## reaction of HCl with Y(OH)2(H2O)–OY(OH)2(H2O) (model compound for Y2O3) that cleaves the Y–O linkage in aqueous solution, via initial addition of the incoming ligand to the metal, 1 M etchant as a preformed complex, 3 added explicit waters
PBE0-D3(BJ)/SMD//B3LYP-D4 results
remark: this method missed its lab check; the change with temperature is unreliable; the metal has fewer neighbors than in many solids, so may react far more easily than its film; the metal may hold too few waters; ωB97M-V's barriers on metals are below measured ones; forms with a further bridge, which can be much lower, were left out
lg(k/s⁻¹) per bond from Eyring theory at 80 °C and c(preassociated etchant) = 1 mol/L: 5.6

## wurtzite AlN (space group P63mc), interstitial N, charge +2, spin 1/2, about C1 symmetry
PBEsol on HSE06 geometries results
total aluminum spin population: 0.09 electrons
total nitrogen spin population: 0.91 electrons

## formation of CH3COOH and GeF2(OH)(SiH3) from CH3C(O)OOH and GeHF2(SiH3) in aqueous solution, 1 M in pure H2O, no dissociation, no explicit solvent waters
ωB97M-V/SMD//B3LYP-D4 results
remark: checked against only a few measurements
G(products) − G(reactants) at 25 °C: -385.2 kJ mol⁻¹
reaction electronic energy: -392.2 kJ mol⁻¹

## the gas-phase dissociative electron attachment e⁻ + LaCl2(SH) → LaCl(SH)⁻ + Cl
ωB97M-V//ωB97X-D3(BJ) results
remark: not checked against measurements
thermodynamic energy threshold E_thr at 0 K: 4.14 eV

## Lu-substituted Ga0.75Sc0.25N in the layered hexagonal phase, kept flat, with Lu at 12.5% cation-site occupancy, cell and ions relaxed to zero stress, single Ga30Sc12Lu6N48 SQS cell
r²SCAN+rVV10 results
ECN(Ga): 3.9
average bond length of Ga: 1.997 angstrom
ECN(Lu): 4.8
average bond length of Lu: 2.202 angstrom
ECN(Sc): 4.7
average bond length of Sc: 2.133 angstrom

## gas-phase reaction HfCl3(NMe2) → HfCl2(NMe2) + Cl
ωB97M(2)//PBE0-D3(BJ) results
remark: not checked against measurements
bond dissociation enthalpy at 298 K: 511.5 kJ mol⁻¹

## W(110) (clean surface), reaction Mo(cht)(CO)3 → Mo(cht)(CO)3* (between the inhibitors; Mo(cht)(CO)3 = tricarbonyl(cycloheptatriene)molybdenum) at a full inhibitor layer of 3-hexyne (bound by hexyne → C6H9* + ½ H2; 3.4 per nm²), less one molecule per cell,, 1.48 nm² of surface per supercell
r²SCAN+rVV10 results
remark: not checked against measurements
ΔE, separated reactants → adsorbed products: -3.59 eV

## chlorine-covered germanium (111) surface, reaction H2(g) + Cl* → H* + HCl(g) (exchange with a surface group; the two bonds swap partners) at a surface Ge atom, slab model with a 1.25 nm² lateral cell
rev-vdW-DF2//r²SCAN+rVV10 results
remark: not checked against measurements
ΔE_ads before reaction (negative if bound): -0.03 eV
E_rxn (separated products vs. separated reactants): 0.56 eV
reaction energy ΔE, separated reactants → adsorbed products (before desorption): 0.37 eV
energy needed to release the adsorbed product into the gas phase: 0.19 eV

## aqueous-phase SiF3-NHSi(OH)3, unreacted, with the bond to be attacked shown as a dash
B3LYP-D4/C-PCM results
Si–N(leaving group) distance: 1.672 angstrom

## HfF4(s) (space group C2/c), etch reaction HfF4(s) + 2 HCOOH(g) → HfF2(HCOO)2(g) + 2 HF(g)
ωB97M-V//r²SCAN+rVV10 results
remark: only r2SCAN+rVV10 has a lab check's verdict
overall reaction energy per atom removed: 2.99 eV

## TiN(111) with a complete O monolayer at the would-be N positions and 1/3 ML of H bound to O, F atom (bonded to Hf; accepting an H bond from O; one of 3 alike) of intact adsorbed HfF4, coverage 1.08 × 10¹⁴ cm⁻²
PBEsol ΔSCF on r²SCAN+rVV10 geometries results
remark: its lab check passed, but had no case like this; an idealized termination
BE(F 1s) relative to the Fermi edge with single-line experimental calibration: 686.02 eV

## H_i near the a-Al2O3/a-In3GaZn2O8 interface, within amorphous Al2O3, 5.8 Å off interface 1, attached to 1 O in charge state q = +1, to 2 Al in charge state q = -1
HISS results
remark: one site in one model; a metastable level in HSE06; its depth differs with its charge; the same calculation in HSE06 missed its lab check
trap energy E_T − E_V for the 0/-1 transition, with respect to the a-In3GaZn2O8 valence band: 2.41 eV

## the gas-phase ion-pair formation e⁻ + SH(OMe) → S(OMe)⁺ + H⁻ + e⁻
CCSD(T)//ωB97X-D3(BJ) results
remark: not checked against measurements
thermodynamic energy threshold E_thr at 0 K: 11.46 eV

## clean NiSi(010) (Pnma setting, b the shortest axis), surface Ni atom (bonded to H and 4 Si, and to Si of the adsorbate; 0.2 Å above the adsorbate-free surface's top heavy atom) beside reacted trisilylamine (split into H7NSi3 (on Ni and Si), H (on Si) and H (on Ni)), coverage 0.89 × 10¹⁴ cm⁻²
r²SCAN on r²SCAN+rVV10 geometries results
remark: the thin slab distorts; the surface is metastable, as it has a lower form; other products may be lower
ground-state QTAIM charge of Ni: -0.51 e
Ni Bader charge (core-hole state, incl. hole charge): -0.15 e

## Al3Sc (space group No. 221), freestanding 3.06 nm (100) film, 15 atomic layers, Al-terminated on both sides, T = 300 K, transport along [010]
PBEsol on rescaled r²SCAN geometries results
remark: not checked against measurements
ballistic electrical conductance per unit width with a rigid -0.2 eV shift of the Fermi level: 21.0 G₀/nm
ballistic electrical conductance per unit width with a rigid -0.1 eV shift of the Fermi level: 20.7 G₀/nm
ballistic electrical conductance per unit width with a rigid +0.1 eV shift of the Fermi level: 19.6 G₀/nm
ballistic electrical conductance per unit width with a rigid +0.2 eV shift of the Fermi level: 19.4 G₀/nm

## O at the coincidence interface of Cu(111) with Ru(0001), substituting on the most open Cu site, one solute atom per 0.72 nm², matched at 13:12 surface cells, rotated by 16.1°, Ru strained by -2.7% and -2.7%
r²SCAN results
remark: not checked against measurements; an idealized interface, with no sites tried inside the Ru; the solute relaxes over 1 Å off that site
segregation energy with respect to the interstitial solute in bulk Cu (negative if bound): -0.76 eV